{"compound": "amorphous InGaZnO4", "system": "nearest metal to an H on metal at an O vacancy holding one H (charge -1; with two electrons trapped on metals)", "method": "HSE06 ΔSCF on r2SCAN geometries", "remark": "not checked against measurements; a learned potential made the glass; most sites may ionize in a larger cell; some sites include a lasting rearrangement of the glass; most sites are probably less stable than at charge +1", "In 3d ΔBE spread (1σ over the 16 selected sites that are In) [eV]": 0.29}
{"compound": "In-Zn-O in the amorphous phase (In:Zn at. ratio 2:1)", "system": "metal with a share of the trapped electrons at interstitial H (charge -1; with two electrons trapped on metals)", "method": "LAK ΔSCF on r2SCAN geometries", "remark": "not checked against measurements; a learned potential made the glass; most sites may ionize in a larger cell; some sites aren't minima in HSE06; most sites include a lasting rearrangement of the glass; most sites are probably less stable than at charge +1", "In 3d ΔBE spread (1σ over the 49 selected sites that are In) [eV]": 0.30}